Simulation summary

Ti3W2O12 [Pbcn] by r2SCAN, quasi-harmonic to first order => mean linear thermal expansion coefficient at room temperature from r2SCAN -7.7 10⁻⁶/K, linear thermal expansivity α averaged from 300 K to 1000 K using the r2SCAN meta-GGA -6.7 10⁻⁶/K, Grüneisen γ (300 K, r²SCAN) -0.78, constant-volume thermal pressure coefficient at room temperature from the r2SCAN functional -1.46 MPa/K, r2SCAN a-axis CTE at room temperature -6.4 10⁻⁶/K, coefficient of thermal expansion αb in the b direction at room temperature calculated with r2SCAN -9.1 10⁻⁶/K
RuIr2 [Immm] by r2SCAN, quasi-harmonic to first order => mean linear thermal expansion coefficient at room temperature from r2SCAN 6.75 10⁻⁶/K, linear thermal expansivity α averaged from 300 K to 1000 K using the r2SCAN meta-GGA 7.1 10⁻⁶/K, Grüneisen γ (300 K, r²SCAN) 2.52, constant-volume thermal pressure coefficient at room temperature from the r2SCAN functional 7.30 MPa/K
stannite CuZn2GaS4 by r2SCAN, quasi-harmonic to first order => mean linear thermal expansion coefficient at room temperature from r2SCAN 8.3 10⁻⁶/K, linear thermal expansivity α averaged from 300 K to 1000 K using the r2SCAN meta-GGA 9.2 10⁻⁶/K, Grüneisen γ (300 K, r²SCAN) 1.03, constant-volume thermal pressure coefficient at room temperature from the r2SCAN functional 2.00 MPa/K
Mn3Co20B6 [Fm-3m] by r2SCAN, quasi-harmonic to first order => mean linear thermal expansion coefficient at room temperature from r2SCAN 12.8 10⁻⁶/K, linear thermal expansivity α averaged from 300 K to 1000 K using the r2SCAN meta-GGA 14.4 10⁻⁶/K, Grüneisen γ (300 K, r²SCAN) 2.09, constant-volume thermal pressure coefficient at room temperature from the r2SCAN functional 7.70 MPa/K